Computed values

| Crystal | Symmetry | Theory | Result |
|---|---|---|---|
| rubidium scandium fluoride (Rb2ScF5) | No. 12 | r2SCAN | avg. Bader vol. (Rb) 24.8 Å³; avg. Bader vol. (Sc) 8.1 Å³; avg. Bader vol. (F) 16.0 Å³ |
| barium lanthanum silicide (BaLaSi) | No. 62 | r2SCAN | avg. Bader vol. (Ba) 31.9 Å³; avg. Bader vol. (La) 28.4 Å³; avg. Bader vol. (Si) 41.3 Å³ |
| alpha-ThSi2 | - | r2SCAN | avg. Bader vol. (Th) 22.5 Å³; avg. Bader vol. (Si) 19.5 Å³ |
| BaScSi | P4/nmm | r2SCAN | avg. Bader vol. (Ba) 32.8 Å³; avg. Bader vol. (Sc) 13.5 Å³; avg. Bader vol. (Si) 41.7 Å³ |
| HoMoO4Cl | C2/m | r2SCAN | avg. Bader vol. (Ho) 13.0 Å³; avg. Bader vol. (Mo) 10.9 Å³; avg. Bader vol. (O) 15.8 Å³; avg. Bader vol. (Cl) 30.4 Å³ |
| yttrium aluminum germanide (YAlGe) | No. 63 | r2SCAN | avg. Bader vol. (Y) 16.2 Å³; avg. Bader vol. (Al) 15.7 Å³; avg. Bader vol. (Ge) 29.0 Å³ |
| Au-Zn compound AuZn | No. 198 | r2SCAN | avg. Bader vol. (Au) 20.0 Å³; avg. Bader vol. (Zn) 11.7 Å³ |
| yttrium cobalt iridium germanide (YCoIrGe2) | No. 119 | r2SCAN | avg. Bader vol. (Y) 15.1 Å³; avg. Bader vol. (Co) 13.3 Å³; avg. Bader vol. (Ir) 21.5 Å³; avg. Bader vol. (Ge) 16.8 Å³ |
| Sc-Mg-Sn compound ScMg2Sn | No. 123 | r2SCAN | avg. Bader vol. (Sc) 14.6 Å³; avg. Bader vol. (Mg) 12.9 Å³; avg. Bader vol. (Sn) 46.4 Å³ |
| AgCuCdSiTe4 | No. 82 | r²SCAN+rVV10 | avg. Bader vol. (Ag) 24.6 Å³; avg. Bader vol. (Cu) 16.9 Å³; avg. Bader vol. (Cd) 24.4 Å³; avg. Bader vol. (Si) 17.1 Å³; avg. Bader vol. (Te) 37.6 Å³ |
| Pd-Pt-Ga compound Pd6Pt3Ga | No. 11 | r2SCAN | avg. Bader vol. (Pd) 14.6 Å³; avg. Bader vol. (Pt) 16.7 Å³; avg. Bader vol. (Ga) 11.0 Å³ |
| Co12Ni17 | I-43m | r2SCAN | avg. Bader vol. (Co) 10.4 Å³; avg. Bader vol. (Ni) 11.1 Å³ |